{"formula": "tetragonal LiIO₃", "xc": "HSE06", "theoretical band gap [eV]": 5.20, "lab value": "LiIO3 (P63): band gap 4.0 eV (298 K)"}
{"formula": "LaSbTe", "sg": "I4/mmm", "xc": "r2SCAN+rVV10", "states at the Fermi level per eV per atom of its element (La 5d)": 0.029, "states at the Fermi level per eV per atom of its element (La 4f)": 0.034, "states at the Fermi level per eV per atom of its element (Sb 5s)": 0.028, "states at the Fermi level per eV per atom of its element (Sb 5p)": 0.23, "states at the Fermi level per eV per atom of its element (Te 5s)": 0.004, "states at the Fermi level per eV per atom of its element (Te 5p)": 0.25}
{"formula": "tetragonal Pd₄CuAl₃", "sg": "P4/mmm", "xc": "r²SCAN", "volume [Å³ per atom]": 13.9}
{"formula": "CaNiIrGe2", "sg": "I-4m2", "xc": "r²SCAN", "width of hyperbolic range [eV]": 0.00, "mean interband ε2 from 800 to 2500 nm": 28}
{"formula": "NaFeIn2F6", "sg": "Fm-3m", "xc": "r2SCAN+U", "nearest neighbours (Fe–F) [Å]": 1.95, "nearest neighbours (Na–F) [Å]": 2.28, "nearest neighbours (In–F) [Å]": 2.99}
{"formula": "LiScPtSi", "sg": "F-43m", "xc": "r²SCAN", "electron density of states mass [m_e]": 7.2, "effective density of conduction states at 300 K [per cm³]": 4.9e+20, "distance to the next conduction band [eV]": 0.57, "hole mass [m_e]": 0.36, "hole density of states mass [m_e]": 2.2, "effective density of valence states at 300 K [per cm³]": 8.3e+19}
{"formula": "tetragonal La₂Ni₂Pt₅In", "sg": "P4/mbm", "xc": "r²SCAN", "reflectance (450 nm) [%]": 52, "reflectance (550 nm) [%]": 57, "reflectance (633 nm) [%]": 56, "reflectance (650 nm) [%]": 56}
{"formula": "triclinic C₂₁H₁₈O₇", "sg": "P1", "xc": "r2SCAN+rVV10", "mean electron mass [electron masses]": 20.00}